{"formula": "the gas-phase ion-pair formation e⁻ + PH2(NMe2) → PH(NMe2)⁺ + H⁻ + e⁻", "xc": "CCSD(T)//ωB97X-D3(BJ)", "remark": "not checked against measurements", "thermochemical reaction threshold ΔE(0 K) [eV]": 9.04}
{"formula": "gas-phase dissociative electron attachment e⁻ + GeMe2(vinyl) → GeMe(vinyl) + CH3⁻", "xc": "CCSD(T)//ωB97X-D3(BJ)", "remark": "not checked against measurements", "thermochemical reaction threshold ΔE(0 K) [eV]": 1.95}
{"formula": "the gas-phase dissociative ionization e⁻ + Al(acac)3 → Al(acac)2 + acac⁺ (rearranged) + 2 e⁻", "case": "acac: acetylacetonato", "xc": "B2GP-PLYP-D3(BJ)//ωB97X-D3(BJ)", "remark": "not checked against measurements", "thermochemical reaction threshold ΔE(0 K) [eV]": 13.03}
{"formula": "gas-phase dissociative ionization e⁻ + Zr(NCO)(OMe)3 → Zr(OMe)3⁺ + NCO + 2 e⁻", "xc": "B2GP-PLYP-D3(BJ)//ωB97X-D3(BJ)", "remark": "not checked against measurements", "thermochemical reaction threshold ΔE(0 K) [eV]": 11.23}
{"formula": "gas-phase EI fragmentation pathway Pt(CO)₂(PH₃) + e⁻ → [Pt(CO)₂]⁺ + PH₃ + 2e⁻", "xc": "ωB97M-V//ωB97X-D3(BJ)", "remark": "not checked against measurements", "thermochemical reaction threshold ΔE(0 K) [eV]": 9.60}
{"formula": "the gas-phase dissociative electron attachment e⁻ + CClI2 → CClI + I⁻", "xc": "B2GP-PLYP-D3(BJ)//ωB97X-D3(BJ)", "remark": "not checked against measurements", "thermochemical reaction threshold ΔE(0 K) [eV]": -1.04}
{"formula": "gas-phase dissociative ionization e⁻ + Nb(O)Me → NbMe + O⁺ + 2 e⁻", "xc": "ωB97M-V//ωB97X-D3(BJ)", "remark": "not checked against measurements", "thermochemical reaction threshold ΔE(0 K) [eV]": 21.26}
{"formula": "the gas-phase dissociative electron attachment e⁻ + BCl2 → BCl + Cl⁻", "xc": "ωB97M-V//ωB97X-D3(BJ)", "remark": "not checked against measurements", "thermochemical reaction threshold ΔE(0 K) [eV]": -0.21}
{"formula": "the gas-phase dissociative electron attachment e⁻ + InMe2(NiPr2) → InMe2⁻ + NiPr2", "xc": "ωB97M-V//ωB97X-D3(BJ)", "remark": "not checked against measurements", "thermochemical reaction threshold ΔE(0 K) [eV]": 1.46}
{"formula": "the gas-phase dissociative electron attachment e⁻ + WOS2 → WS2⁻ + O", "xc": "r2SCAN-D4//ωB97X-D3(BJ)", "remark": "not checked against measurements", "thermochemical reaction threshold ΔE(0 K) [eV]": 4.23}
{"formula": "gas-phase dissociative electron attachment e⁻ + 1-C4H8 → CH3CH2CHCH + H⁻", "case": "parent molecule: 1-butene", "xc": "r2SCAN-D4//ωB97X-D3(BJ)", "remark": "not checked against measurements", "thermochemical reaction threshold ΔE(0 K) [eV]": 3.81}
{"formula": "dissociative electron capture by gaseous ClOF to give ClO⁻ and atomic fluorine", "xc": "r2SCAN-D4//ωB97X-D3(BJ)", "remark": "not checked against measurements", "thermochemical reaction threshold ΔE(0 K) [eV]": -0.37}
{"formula": "gas-phase dissociative ionization e⁻ + MoO2Cl(OtBu) → MoO2Cl⁺ + OtBu + 2 e⁻", "xc": "r2SCAN-D4//ωB97X-D3(BJ)", "remark": "not checked against measurements", "thermochemical reaction threshold ΔE(0 K) [eV]": 13.61}
{"formula": "the gas-phase dissociative electron attachment e⁻ + NbF5(AsH3) → NbF5⁻ + AsH3", "xc": "ωB97M-V//ωB97X-D3(BJ)", "remark": "not checked against measurements", "thermochemical reaction threshold ΔE(0 K) [eV]": -1.60}
{"formula": "gas-phase ion-pair formation e⁻ + SiCpMe → SiMe⁺ + Cp⁻ + e⁻", "xc": "r2SCAN-D4//ωB97X-D3(BJ)", "remark": "not checked against measurements", "thermochemical reaction threshold ΔE(0 K) [eV]": 8.40}
{"formula": "gas-phase dissociative ionization e⁻ + MeCN → CN⁺ + CH3 + 2 e⁻", "case": "parent molecule: acetonitrile", "xc": "ωB97M-V//ωB97X-D3(BJ)", "thermochemical reaction threshold ΔE(0 K) [eV]": 19.38}
{"formula": "the gas-phase dissociative electron attachment e⁻ + In(SH)3 → In(SH)2⁻ + SH", "xc": "ωB97M-V//ωB97X-D3(BJ)", "remark": "not checked against measurements", "thermochemical reaction threshold ΔE(0 K) [eV]": 0.46}
{"formula": "gas-phase ion-pair formation e⁻ + Mo(CO)(CNMe) → Mo(CNMe)⁻ + CO⁺ + e⁻", "case": "CNMe: methyl isocyanide", "xc": "PBE0-D3(BJ)//ωB97X-D3(BJ)", "remark": "not checked against measurements; a ground state's spin is unsure", "thermochemical reaction threshold ΔE(0 K) [eV]": 14.97}
{"formula": "loss of Br⁻ from ZrBr₄ on gas-phase electron attachment to leave neutral ZrBr₃", "xc": "ωB97M-V//ωB97X-D3(BJ)", "remark": "not checked against measurements", "thermochemical reaction threshold ΔE(0 K) [eV]": 0.83}
{"formula": "gas-phase dissociative ionization e⁻ + HfCp(NMe2)2 → Hf(NMe2)2 + Cp⁺ + 2 e⁻", "xc": "PBE0-D3(BJ)//ωB97X-D3(BJ)", "remark": "not checked against measurements", "thermochemical reaction threshold ΔE(0 K) [eV]": 12.49}
{"formula": "gas-phase electron-impact dissociative ionization SnH₂(NH₃) + e⁻ → H⁺ + SnH(NH₃) + 2e⁻", "xc": "CCSD(T)//ωB97X-D3(BJ)", "remark": "not checked against measurements", "thermochemical reaction threshold ΔE(0 K) [eV]": 16.37}
{"formula": "gas-phase ion-pair formation e⁻ + Pd(allyl)(NH2) → Pd(allyl)⁺ + NH2⁻ + e⁻", "xc": "CCSD(T)//ωB97X-D3(BJ)", "remark": "not checked against measurements", "thermochemical reaction threshold ΔE(0 K) [eV]": 8.64}
{"formula": "the gas-phase dissociative ionization e⁻ + SiHMe2Cl → SiMe2Cl + H⁺ + 2 e⁻", "xc": "ωB97M-V//ωB97X-D3(BJ)", "remark": "not checked against measurements", "thermochemical reaction threshold ΔE(0 K) [eV]": 17.46}
{"formula": "the gas-phase dissociative ionization e⁻ + SnMe(NH2)3 → SnMe(NH2)2⁺ + NH2 + 2 e⁻", "xc": "r2SCAN-D4//ωB97X-D3(BJ)", "remark": "not checked against measurements", "thermochemical reaction threshold ΔE(0 K) [eV]": 9.30}
{"formula": "gas-phase dissociative ionization e⁻ + SnMe2(NH2)2 → SnMe2(NH2) + NH2⁺ + 2 e⁻", "xc": "r2SCAN-D4//ωB97X-D3(BJ)", "remark": "not checked against measurements", "thermochemical reaction threshold ΔE(0 K) [eV]": 14.02}
{"formula": "gas-phase dissociative electron attachment e⁻ + AsCl2(SMe) → AsCl2⁻ + SMe", "xc": "CCSD(T)//ωB97X-D3(BJ)", "remark": "not checked against measurements; a ground state's spin is unsure", "thermochemical reaction threshold ΔE(0 K) [eV]": 0.70}
{"formula": "process e⁻ + PCl₂(NCO) → PCl₂⁻ + NCO (DEA, gas phase)", "xc": "B2GP-PLYP-D3(BJ)//ωB97X-D3(BJ)", "remark": "not checked against measurements", "thermochemical reaction threshold ΔE(0 K) [eV]": 2.11}
{"formula": "gas-phase dissociative ionization e⁻ + GaMe(OAc) → Ga(OAc) + CH3⁺ + 2 e⁻", "xc": "PBE0-D3(BJ)//ωB97X-D3(BJ)", "remark": "not checked against measurements", "thermochemical reaction threshold ΔE(0 K) [eV]": 11.09}
{"formula": "the gas-phase dissociative electron attachment e⁻ + CrO2H2 → CrO2H⁻ + H", "xc": "CCSD(T)//ωB97X-D3(BJ)", "remark": "not checked against measurements; some of this molecule's thresholds have a large triples correction", "thermochemical reaction threshold ΔE(0 K) [eV]": -0.49}
{"formula": "gas-phase dissociative electron attachment e⁻ + Ir(C5Me5)(C2H4) → Ir(C2H4) + C5Me5⁻", "xc": "B2GP-PLYP-D3(BJ)//ωB97X-D3(BJ)", "remark": "not checked against measurements", "thermochemical reaction threshold ΔE(0 K) [eV]": 3.09}
{"formula": "the gas-phase dissociative ionization e⁻ + SnMe3Cl → SnMe3⁺ + Cl + 2 e⁻", "xc": "ωB97M-V//ωB97X-D3(BJ)", "remark": "not checked against measurements", "thermochemical reaction threshold ΔE(0 K) [eV]": 10.59}
{"formula": "dissociative ionization of gaseous W(CO)₂(N₂) by electron impact to give W(CO)(N₂) + CO⁺ + 2 e⁻", "xc": "ωB97M-V//ωB97X-D3(BJ)", "remark": "not checked against measurements; a ground state's spin is unsure", "thermochemical reaction threshold ΔE(0 K) [eV]": 16.69}